Computed values

Q: What does DFT-PBEsol give for Ti<sub>3</sub>Nb<sub>2</sub>Al<sub>3</sub> (P6<sub>3</sub>/mcm) (-0.75% biaxial strain in the (10-10) plane)?
A: The electronic DOS in a window of about ±0.4 eV centered on the Fermi energy is 0.874 states/eV per atom, the ΔE vs. the undeformed cell is 1.221 meV atom⁻¹ and the avg. in-plane stress (+ = tension) is -1.212 GPa.

Q: What does PBE0 give for K<sub>3</sub>Cl<sub>2</sub>Br (P-3m1) (+1% biaxial strain in the (0001) plane)?
A: The calculated direct band gap is 6.771 eV.

Task: estimate the DFT (LDA) result for ZrMoTe4 (P-6m2).
Answer: electronic DOS in a window of about ±0.2 eV centered on the Fermi energy 0.378 states/eV per atom

Task: estimate the AM05 result for Sr<sub>2</sub>H<sub>2</sub>ClBr (P4mm) (+2.25% shear strain between [110] and [001]).
Answer: ΔE vs. the undeformed cell 0.766 meV atom⁻¹ and shearing stress 0.532 GPa